According to DFT-r2SCAN, YSc2C2 in P-3m1 has an average volume per atom of 18 Å³ per atom.
At the DFT-r2SCAN level, Be4Te3Se in Amm2 shows an average volume per atom of 22 Å³ per atom.
According to optB88-vdW, Rb2Cd2SSe2 in C2/m has an average volume per atom of 32 Å³ per atom.
At the DFT-r2SCAN level, Al3Sn in Pm-3m shows an average volume per atom of 19 Å³ per atom.
At the Hartree-Fock level, In2Ga2PAs3 in R3m shows an average volume per atom of 26 Å³ per atom.
According to rev-vdW-DF2, Ir2ZnGe in P4/mmm has an average volume per atom of 14 Å³ per atom.
According to SOGGA, LaAu2Cu2 in I4/mmm has an average volume per atom of 19 Å³ per atom.
At the PET-OMat-S (machine-learned potential) level, Li4Al3 in Immm shows an average volume per atom of 16 Å³ per atom.